Simulation summary

At the r2SCAN+rVV10 level, TiSi2 (010) [Fddd]/ZnSnF6 (01-12) [R-3] shows a shortest distance across of 1.85 Å and an interface dipole of -2.23 eV.
At the r2SCAN level, scandium oxide (space group R-3c, No. 167) shows an electronic permittivity by r2SCAN of 4.39. As measured, Sc2O3 (Ia-3) has an electronic permittivity of 4 (from n squared).
At the r2SCAN+rVV10 level, C (100) [Fd-3m]/PbTe (100) [Fm-3m] shows a work of separation of 1.29 J/m² and a shortest distance across of 2.07 Å.
According to HSE06 + spin-orbit coupling, the InP/In0.5Ga0.5As0.8125P0.0625Sb0.125 heterojunction, coherently strained to (001)-oriented InP has an electron barrier from the first layer into the second of -0.305 eV, a hole barrier from the first layer into the second of -0.585 eV, a computed first layer's gap of 1.38 eV and a computed second layer's gap of 0.494 eV.
According to r2SCAN+rVV10, a Cu (001) coating on scheelite-structured HfGeO4 (001) (remark: this method failed a lab check: a work of adhesion's change between two substrates) has a work of separation of 1.08 J/m², a work of adhesion (at most twice the metal's surface energy) of 1.08 J/m² and a contact angle of 118 degrees.
According to r2SCAN+rVV10, Fm-3m Pt(111) on R-3c AlF3(0001) has a shortest distance across of 2.20 Å and an interface dipole of -2.26 eV.
According to HSE06, La3AlO6 (space group Cmc21) has a computed least direct gap of 5.85 eV and a computed band gap with spin-orbit coupling of 5.79 eV.
According to r2SCAN+rVV10, an Ag (111) coating on molybdite-structured MoO3 (100) has a spacing of 2.11 Å.
At the r2SCAN+rVV10 with HSE06 band edges level, YNbO4 (010) [C2/c] grown on MgF2 (100) [P42/mnm] shows a valence offset (film less substrate) of 2.08 eV and a conduction offset (film less substrate) of -2.37 eV.
At the r2SCAN+rVV10 with HSE06 band edges level, RuTe2 (111) [Pa-3] contacted by MgAu (111) [Pm-3m], coincidence cell 3 (remark: this method failed a lab check: a barrier's change between two metals on one substrate) shows an electron barrier of -0.495 eV and a hole barrier of 1.20 eV.
According to r2SCAN+rVV10, Ti5Al2C3 (0001) [R-3m]/Lu2WO6 (101) [P2/c] has a shortest distance across of 2.03 Å and an interface dipole of 0.484 eV.
At the r2SCAN+rVV10 with HSE06 band edges level, BeO (11-20) [P63mc] grown on BiOI (001) [P4/nmm] shows a valence offset (film less substrate) of -1.55 eV and a conduction offset (film less substrate) of 6.03 eV.
At the r2SCAN+rVV10 level, CdSe (110) [F-43m]/CaSe (100) [Fm-3m] shows a work of separation of 0.574 J/m², a shortest distance across of 2.82 Å and an interface dipole of 1.42 eV.
According to r2SCAN with HSE06 band edges, ZrSi on Si(111) (remark: this method failed a lab check: a barrier's change on adding atoms) has an electron barrier of 0.264 eV and a hole barrier of 0.855 eV.
According to r2SCAN+rVV10, F-43m TaRuSb(110) on F-43m BP(110) has a work of separation of 2.76 J/m², a shortest distance across of 2.27 Å and an interface dipole of -1.24 eV.
According to r2SCAN, Sr2AlSbO6 (space group Fm-3m, No. 225) has a density of 5.94 g/cm³, an energy above competing phases of -28 meV/atom and a cohesive energy of 5.46 eV/atom.